DFT results

## a-InGaZnO4 at a low density of 4.75 g/cm³, Ga atom (bonded to 4 O at 1.82 to 1.87 Å), defect-free, quenched sample 4
r2SCAN results
remark: such values missed their lab check; a learned potential made the glass
quadrupole coupling C_Q of ⁷¹Ga: 10.3 MHz
field-gradient asymmetry η: 0.27